Computed values

Task: estimate the HSE06//r²SCAN+rVV10 result for Si(100) 2×1 with both atoms of every dimer bearing one Cl, and F in place of 0.8 Cl per nm² (lateral cell area of 1.18 nm²) (remark: r2SCAN+rVV10 missed its lab check on level shifts).
Answer: valence band maximum of the slab's upper half relative to vacuum -6.58 eV and E_CBM − E_vac for the slab's top half -4.86 eV

Q: What does r²SCAN+rVV10 give for OH-terminated amorphous InGaZnO₄ (restructured, HCl uptake of 0.9 molecules nm⁻²) (lateral cell area of 1.16 nm²) (remark: a rebuilt layer, which a real surface needn't reach; one patch of a glass that a learned potential made)?
A: The valence band maximum of the slab's upper half relative to vacuum is -6.74 eV and the E_CBM − E_vac for the slab's top half is -4.66 eV.

Task: estimate the HSE06//r²SCAN+rVV10 result for chlorine-modified Y₂O₃(111) (bixbyite, bare starting surface, 6.2 substitutions/nm², each replacing one O with 2 Cl) (lateral cell area of 1.94 nm²) (remark: a rebuilt layer, which a real surface needn't reach).
Answer: valence band maximum of the slab's upper half relative to vacuum -8.85 eV and E_CBM − E_vac for the slab's top half -3.46 eV

Task: estimate the r²SCAN+rVV10 result for initially bare amorphous HfO2, after adsorbing 2.5 HBr per nm² (1.20 nm² cell) (remark: a rebuilt layer, which a real surface needn't reach; one patch of a glass that a learned potential made).
Answer: valence band maximum of the slab's upper half relative to vacuum -6.82 eV and E_CBM − E_vac for the slab's top half -2.80 eV

Q: What does r²SCAN+rVV10 give for initially clean anatase TiO₂(101) after adsorption of 7.8 HCl/nm² (lateral cell area of 1.16 nm²)?
A: The valence band maximum of the slab's upper half relative to vacuum is -8.14 eV and the E_CBM − E_vac for the slab's top half is -5.85 eV.

Q: What does HSE06//r²SCAN+rVV10 give for 4H-SiC(0001), with one H on each top Si atom, after adsorbing 2.0 O per nm² (0.98 nm² cell) (remark: a rebuilt layer, which a real surface needn't reach; on the hexagonally stacked one of this polytype's two terraces; r2SCAN+rVV10 missed its lab check on level shifts)?
A: The valence band maximum of the slab's upper half relative to vacuum is -6.61 eV and the E_CBM − E_vac for the slab's top half is -3.28 eV.

Task: estimate the HSE06//r²SCAN+rVV10 result for initially bare β-Si3N4(10-10), after replacing 1.5 N per nm² by 3 F each (1.32 nm² cell) (remark: a rebuilt layer, which a real surface needn't reach).
Answer: valence band maximum of the slab's upper half relative to vacuum -7.17 eV and E_CBM − E_vac for the slab's top half -2.77 eV

Q: What does HSE06//r²SCAN+rVV10 give for α-cristobalite SiO2(101) with 4.9 F per nm², after adsorbing 0.6 HF per nm² (1.63 nm² cell) (remark: a rebuilt layer, which a real surface needn't reach)?
A: The valence band maximum of the slab's upper half relative to vacuum is -9.98 eV and the E_CBM − E_vac for the slab's top half is -1.84 eV.

Q: What does HSE06//r²SCAN+rVV10 give for initially bare AlN(10-10), after adsorbing 9.7 HF per nm² (0.93 nm² cell) (remark: a rebuilt layer, which a real surface needn't reach)?
A: The valence band maximum of the slab's upper half relative to vacuum is -7.47 eV and the E_CBM − E_vac for the slab's top half is -1.91 eV.

Task: estimate the HSE06//r²SCAN+rVV10 result for NH₂/NH₃-terminated GaN(0001) (3:1, one ligand on every top Ga) after NH₂-to-F exchange at 1.0 sites/nm² (lateral cell area of 1.05 nm²) (remark: the polar slab has an unscreened field).
Answer: valence band maximum of the slab's upper half relative to vacuum -6.04 eV and E_CBM − E_vac for the slab's top half -1.80 eV

Q: What does r²SCAN+rVV10 give for hydroxylated α-Al₂O₃(0001) with 15.3 bridging OH/nm², after adsorption of 4.4 HF/nm² (lateral cell area of 1.37 nm²) (remark: a rebuilt layer, which a real surface needn't reach)?
A: The valence band maximum of the slab's upper half relative to vacuum is -6.99 eV and the E_CBM − E_vac for the slab's top half is -1.00 eV.

Q: What does HSE06//r²SCAN+rVV10 give for initially bare MgO(100) with 11.4 O per nm² removed and 2 F put in place of each (lateral cell area of 1.41 nm²) (remark: a rebuilt layer, which a real surface needn't reach; the slab may be too thin)?
A: The valence band maximum of the slab's upper half relative to vacuum is -7.83 eV and the E_CBM − E_vac for the slab's top half is -1.26 eV.